DFT results

Compound; Symmetry; System; Theory; Remark; Result
Cs2SrSn2Se4; No. 12; -; r2SCAN; -; ΔEf -1.26 eV atom⁻¹
FrAgSnF6; P312; -; HISS; -; "elastic stiffness constant C44 8.34 GPa; ν (Hill average) 0.350; longitudinal acoustic velocity (polycrystalline average) 2.497 km s⁻¹; shear sound speed (polycrystalline) 1.198 km s⁻¹; Debye characteristic temperature from elastic data 141.4 K"
SrCa4O5; No. 12; -; r2SCAN+rVV10; -; "theoretical widest gap in the density of states around EF 4.027 eV; theoretical gap between the highest occupied and lowest unoccupied levels 4.027 eV"
Ca2Bi2TeSe3Br2; No. 8; -; TM; doubtful: it includes the strain energy of another functional's geometry; ΔEf -1.23 eV atom⁻¹
CsScS2; No. 166; neutral V_S, 28-atom cell, from the pure elements; PET-OMat-S (machine-learned potential); -; E_form 3.94 eV
CaMgTeSO8; No. 156; -; MACE-MPA-0+D3(BJ) (machine-learned potential); doubtful: the cell and its end members may not have kept one structure; ΔH_mix relative to CaMgS2O8 (P-3m1) and CaMgTe2O8 (P-3m1) 45.70 meV per atom
Ir2NiGe4; -; film with its surfaces parallel to the (001) planes, about 11 Å thick (on the ordered crystal's own axes), with Pt for the outermost Ir; HISS; -; density of states within about 0.2 eV of the Fermi energy 0.283 states/eV per atom
HfH2Se2; No. 12; -; HSE06; -; "lattice parameter a 6.534 Å; unit-cell parameter b 3.774 Å; cell parameter along the c axis 10.26 Å; calculated density 4.445 g/cm^3; mean distance to the closest neighbouring atom 1.905 Å; β angle of the conventional unit cell 88.51 °"
PdNi; No. 156; (11-20) slab, 4.0 Å film; SevenNet-l3i5 (machine-learned potential); -; surface energy σ 1.74 J/m²
A15 Mo3Si; No. 223; Nb_Si, 25% Nb; r2SCAN; -; "lattice parameter a 4.941 Å; ⟨d⟩ from the doped site to its 12 NNs 2.821 Å; relative change in volume per atom 3.630 %"
CuAgAu2Ga4O8; No. 12; -; HSE06; -; ΔH_mix relative to AgAu3Ga4O8 (R-3m) and Cu3AgGa4O8 (R-3m) 0.258 meV per atom
infinite-layer SrCuO2; P4/mmm; As substituting for Cu, 1 in 8; r2SCAN; doubtful; substitutional energy -0.36 eV
Ba2H3Br; No. 164; O_H (12-fold site), 16.7% O; r2SCAN+SOC; -; "theoretical widest gap in the density of states around EF 2.821 eV; theoretical gap between the highest occupied and lowest unoccupied levels 0.000 eV"
TaMo4; No. 139; W_Mo (8-fold site), 1 in 20; r2SCAN+rVV10; -; substitutional energy -0.02 eV
La2FeZnC; No. 123; Cd_Zn, 1 in 6; SevenNet-0 (machine-learned potential); -; substitutional energy -0.05 eV
Rb2KNbO4; No. 121; Ba_K, 1 in 4; OFR2; -; substitutional energy -0.43 eV